{"compound": "K4Zr3Se6", "space_group": "R-3m", "method": "r2SCAN+rVV10", "calculated density [g/cm3]": 4.21, "decomposition energy (negative if stable) [meV atom⁻¹]": 89, "cohesive energy per atom [eV/atom]": 4.36, "electronic density of states at the Fermi level N(EF) [per eV per atom]": 0.48}
{"compound": "KYHfTiO6", "space_group": "P21/c", "method": "HSE06", "computed minimum direct band gap [eV]": 3.18}
{"compound": "PbHfS3", "space_group": "Pnma", "method": "HSE06", "computed minimum direct band gap [eV]": 1.92, "computed band gap including spin-orbit coupling [eV]": 1.62}
{"compound": "Y3Si2", "space_group": "P4/mbm", "method": "r2SCAN", "bulk modulus B0 [GPa]": 79}